{"compound": "ordered Mg₀.₂Cd₀.₈O(100) surface", "space_group": "I-4, no. 82", "system": "11.8 Å slab", "method": "HSE06 hybrid DFT", "calculated E_g^dir [eV]": 0.950}
{"compound": "Ag₂HgSnS₃Te(010) surface", "space_group": "Cm, no. 8", "system": "8.2 Å slab", "method": "HISS", "calculated E_g^dir [eV]": 2.543}
{"compound": "Mg2AgInSe4", "space_group": "Cm", "method": "HISS", "calculated E_g^dir [eV]": 1.540}
{"compound": "Ba₂HgPSb(100) surface", "space_group": "P2₁/m, no. 11", "system": "7.6 Å slab", "method": "r2SCAN+SOC", "calculated E_g^dir [eV]": 0.753}
{"compound": "francium sodium bromide Fr₂Na₃Br₅", "space_group": "C2/m, no. 12", "system": "(010) surface plane, 7.0 Å slab", "method": "HSE12", "calculated E_g^dir [eV]": 4.871}
{"compound": "CaScAuTe3", "space_group": "P21/m", "system": "(010) surface, 10.3 Å film", "method": "HISS", "calculated E_g^dir [eV]": 1.031}
{"compound": "ordered In₀.₅Al₀.₅As₀.₅Sb₀.₅(100) surface", "space_group": "Pmn2₁, no. 31", "system": "6.5 Å slab", "method": "HSE12", "calculated E_g^dir [eV]": 1.952}
{"compound": "KVSe2", "space_group": "P63/mmc", "system": "(11-20) surface, 6.9 Å film", "method": "WC", "remark": "doubtful: the cells may differ in a second way, such as a distortion that only some of them made, so their differences needn't come from the stated change", "calculated E_g^dir [eV]": 0.285}